DFT results

regular Zn–O bond near the interface between amorphous InGaZn4O7 and amorphous Al2O3 on top of it, 0.2 Å into the amorphous Al2O3 from interface 1, total charge 0, reaction: among the atoms of Zn-O + HF, a step that breaks Zn-O, O-H, O-Al, Al-O, Al-O, Al-O, Al-O and F-H and forms Ga-O, O-Al, O-Al, O-Al, Al-O, Al-F, Al-O, Al-O, Al-O, Al-F, Al-O and O-H by r²SCAN+rVV10 (remark: one path at one site in one model; an end point may not be fully relaxed; the products have a lower arrangement; not checked against measurements) -> energy of the final state with respect to the neutral site plus free HF -0.49 eV
regular Ga–O bond near the interface between amorphous InGa3Zn2O8 and amorphous HfO2 on top of it, 2.2 Å into the amorphous InGa3Zn2O8 from interface 1, total charge 0, reaction: Ga-O + HF → Ga-F + H-O by HSE06 (remark: one path at one site in one model; the bonds that change differ from those named; an end point may not be fully relaxed; the path dips below its end; the products have a lower arrangement; not checked against measurements) -> energy of the final state with respect to the neutral site plus free HF 0.16 eV
oxygen vacancy (V_O) in the vicinity of the GeO2/Ge(001) interface, 0.6 Å into the amorphous GeO2 from interface 1, total charge 0, reaction: Ge-Ge + HF → Ge-F + H-Ge by RPBE (remark: one path at one site in one model; the bonds that change differ from those named; may include a change elsewhere in the stack; the products have a lower arrangement; not checked against measurements) -> energy of the final state with respect to the neutral site plus free HF -0.34 eV